{"compound": "P-doped Σ17(410)[001] symmetric tilt grain boundary in fcc Cu", "system": "A = 0.79 nm² per solute", "method": "r2SCAN meta-GGA", "remark": "not checked against measurements", "free-surface segregation energy from a substitutional site in bulk Cu (negative if bound) (solute left where the cleavage finds it) [eV]": -1.59}